| compound | space group | case | functional | remark | energy relative to the P3m1 order [meV/atom] |
|---|---|---|---|---|---|
| Sn₂SSe₃ | P-3m1 | 25% unlike-species pairs, P-3m1 ordering | PET-OMat-S (machine-learned potential) | doubtful: it includes the strain energy of another functional's geometry | -0.275 |
| WSSe | P-3m1 | 10% unlike-species pairs, P-3m1 ordering | rev-vdW-DF2 | - | -0.207 |
| Mo₂S₃Se | P-6m2 | 15% unlike-species pairs, P-6m2 ordering | PET-MAD-S 1.6+D3(BJ) (machine-learned potential) | - | -0.242 |
| Zn₂SeTe | Pmc2₁ | - | DFT-PBE | - | -11.14 |